Calculated properties

Task: estimate the DD-PBE0 on HSE06 geometries result for a vacancy–germanium defect pair (VO–GeZr) in baddeleyite (O2Zr) (charge -1, spin 1/2, on the O site with 3 Zr at a mean 2.09 Å, about C1 symmetry, nucleus: Zr with 6 O at 2.04 to 2.28 Å, 2.89 Å from the atom with the most spin).
Answer: local spin population from Voronoi analysis 0.172 electrons

Q: What does DD-PBE0 on HSE06 geometries give for an yttrium–tungsten defect pair (YHf–WHf) in monoclinic HfO2 (space group P2_1/c) (charge -1, spin 1, about C1 symmetry, nucleus: W with 7 O at 1.99 to 2.19 Å, part of the defect and with the most spin)?
A: The local spin population from Voronoi analysis is 1.493 electrons.

Task: estimate the hybrid DFT (HSE06) result for a lithium–gold defect pair (Li_{i}–Au_{Si}) in c-Si (charge 0, spin 1, about C3v symmetry, nucleus: Au with 4 Si at 2.36 to 2.45 Å and 1 Li at 2.48 Å, part of the defect and with the most spin) (remark: the ground state is unsure).
Answer: local spin population from Voronoi analysis 0.351 electrons, s-projected spin magnetization within the atom's PAW sphere -0.005 electrons, N_p↑ − N_p↓ in the atom's PAW sphere 0.143 electrons and d-projected spin magnetization within the atom's PAW sphere 0.102 electrons

Task: estimate the r2SCAN on HSE06 geometries result for copper substituting for silicon (CuSi) in 3C-CSi (space group F-43m) (3C polytype, charge 0, spin 3/2, about Td symmetry, nucleus: Si with 4 C at 1.88 to 1.89 Å, 6.17 Å from the atom with the most spin, mean of 12 alike).
Answer: local spin population from Voronoi analysis 0.003 electrons

Q: What does hybrid DFT (HSE06) give for a tungsten interstitial (W_{i}) in zinc-blende AsGa (charge +2, spin 1, about C3v symmetry, nucleus: Ga with 4 As at 2.44 to 2.48 Å, 4.72 Å from the atom with the most spin, mean of 6 alike)?
A: The local spin population from Voronoi analysis is 0.004 electrons, the s-projected spin magnetization within the atom's PAW sphere is 0.001 electrons and the N_p↑ − N_p↓ in the atom's PAW sphere is 0.003 electrons.

Q: What does DD-PBE0 on HSE06 geometries give for tungsten substituting for hafnium (WHf) in HfO4Zr (space group Pc) (polar orthorhombic phase, Hf and Zr in alternate (001) planes, charge -2, spin 1, about C1 symmetry, nucleus: Zr with 7 O at 2.04 to 2.27 Å, 3.42 Å from the atom with the most spin) (remark: this charge is never the stable one)?
A: The local spin population from Voronoi analysis is 0.009 electrons.

Task: estimate the r2SCAN on HSE06 geometries result for a titanium–fluorine defect pair (TiHf–FO) in zircon-type HfO4Si (charge -1, spin 1, about Cs symmetry, nucleus: F with 1 Si at 1.65 Å and 1 Hf at 2.24 Å, part of the defect, 2.75 Å from the atom with the most spin).
Answer: local spin population from Voronoi analysis 0.035 electrons

Task: estimate the DD-PBE0 on HSE06 geometries result for a nitrogen–nitrogen defect pair (NO–NO) in A-type La2O3 (charge +3, spin 1/2, on the O site with 4 La at a mean 2.39 Å and the O site with 4 La at a mean 2.39 Å, about Ci symmetry, nucleus: La with 6 O at 2.35 to 3.04 Å and 2 N at 2.58 to 2.61 Å, 2.58 Å from the atom with the most spin, mean of 2 alike).
Answer: local spin population from Voronoi analysis 0.036 electrons

Q: What does hybrid DFT (HSE06) give for a chlorine–calcium defect pair (ClO–CaAl) in alpha-Al2O3 (charge +1, spin 1/2, about C1 symmetry, nucleus: Al with 6 O at 1.85 to 1.97 Å, 1.87 Å from the atom with the most spin)?
A: The local spin population from Voronoi analysis is -0.005 electrons, the s-projected spin magnetization within the atom's PAW sphere is -0.001 electrons, the N_p↑ − N_p↓ in the atom's PAW sphere is -0.003 electrons and the d-projected spin magnetization within the atom's PAW sphere is -0.001 electrons.

Q: What does PBEsol on HSE06 geometries give for a fluorine–vacancy defect pair (F_{i}–V_{Ge}) in diamond-cubic Ge (space group Fd-3m) (at the measured lattice, charge -1, spin 1, about Cs symmetry, nucleus: Ge with 4 Ge at 2.45 to 2.53 Å, 4.39 Å from the atom with the most spin, mean of 2 alike) (remark: the ground state is unsure; probably depends on the cell's size; not a gapped ground state in this method)?
A: The local spin population from Voronoi analysis is 0.050 electrons.

Task: estimate the r2SCAN on HSE06 geometries result for a cadmium–cadmium defect pair (CdGa–CdGa) in cubic GaP (charge -1, spin 1/2, about C2v symmetry, nucleus: Ga with 4 P at 2.33 to 2.37 Å, 4.48 Å from the atom with the most spin, mean of 4 alike).
Answer: local spin population from Voronoi analysis -0.001 electrons

Q: What does hybrid DFT (HSE06) give for nickel substituting for titanium (NiTi) in rutile O2Ti (space group P4_2/mnm) (charge -2, spin 1, about D2h symmetry, nucleus: Ni with 6 O at 2.04 to 2.05 Å, part of the defect and with the most spin)?
A: The local spin population from Voronoi analysis is 1.729 electrons, the s-projected spin magnetization within the atom's PAW sphere is 0.003 electrons, the N_p↑ − N_p↓ in the atom's PAW sphere is 0.001 electrons and the d-projected spin magnetization within the atom's PAW sphere is 1.714 electrons.

Q: What does r2SCAN on HSE06 geometries give for hafnium at a substitutional site (HfC) in diamond (C) (charge +1, spin 1/2, about Cs symmetry, nucleus: Hf with 12 C at 1.89 to 2.66 Å, part of the defect, 1.89 Å from the atom with the most spin)?
A: The local spin population from Voronoi analysis is 0.125 electrons.

Q: What does PBEsol on HSE06 geometries give for a vacancy–nitrogen defect pair (VY–NO) in cubic O3Y2 (charge -1, spin 1/2, on the Y site with 6 O at a mean 2.28 Å, about C1 symmetry, nucleus: Y with 5 O at 2.25 to 2.30 Å and 1 N at 2.41 Å, 2.41 Å from the atom with the most spin) (remark: this charge is never the stable one)?
A: The local spin population from Voronoi analysis is 0.009 electrons.

Task: estimate the DD-PBE0 on HSE06 geometries result for Hg on Si's site in beta-Si3N4 (space group P63/m) (charge -3, spin 1/2, about Cs symmetry, nucleus: Si with 4 N at 1.65 to 1.77 Å, 2.9 Å from the atom with the most spin, mean of 2 alike) (remark: this charge is never the stable one).
Answer: local spin population from Voronoi analysis -0.001 electrons

Q: What does hybrid DFT (HSE06) give for an antimony–nitrogen defect pair (SbSn–NO) in cassiterite (O2Sn) (charge +1, spin 1/2, about Cs symmetry, nucleus: Sn with 5 O at 2.02 to 2.07 Å and 1 N at 2.14 Å, 2.14 Å from the atom with the most spin)?
A: The local spin population from Voronoi analysis is -0.005 electrons, the s-projected spin magnetization within the atom's PAW sphere is -0.005 electrons, the N_p↑ − N_p↓ in the atom's PAW sphere is -0.008 electrons and the f-orbital spin population in the atom's PAW sphere is 0.003 electrons.